- LiNbO3-type SnZnO₃, (112̄0) surface plane, 10.7-Å-thick slab: LDA ionization potential 7.1 eV
- Ni₂CoMnB₂ (Fmm2, orthorhombic), (110) surface plane, 7.2-Å-thick slab: PW91 work function 4.2 eV
- IrK₄O₄ (I4/m, tetragonal), (100) surface plane, 11.7-Å-thick slab: PW91 net moment 0.3 μB per atom
- Cd2SSe (Pmn21): Stillinger-Weber (force field) bulk modulus 57 GPa
- ordered Cd₀.₅Zn₀.₅S₀.₅Se₀.₅ (R3m, rhombohedral), (112̄0) surface plane, 8.1-Å-thick slab: PBEsol mean distance to the nearest neighbour 2.362 Å, distance between the film's outermost nuclei 6.559 Å, shortest distance between two atoms 2.251 Å
- GePbCSn (P3m1, trigonal): PBEsol volume 23 Å³ per atom
- SnGe₂Sb₂Te₆ (Cm, monoclinic), substitutional gallium impurity at the germanium site (site 1 of 2), substituted fraction x = 1/6: rVV10 density of states within about 0.4 eV of the Fermi level 0.222 states/eV per atom
- Cd₆TeSSe₄ (Cm, monoclinic): Stillinger-Weber (force field) shear modulus (Hill average) 29.87 GPa, Young's modulus (Hill average) 75.28 GPa, highest zone-centre vibration of the computed cell 353.4 cm⁻¹, energy of mixing from Cd3SSe2 and Cd3TeSe2 in the Cm structure 2.111 meV/atom, Poisson's ratio (Hill average) 0.260, longitudinal speed of sound in a polycrystal 4.038 km/s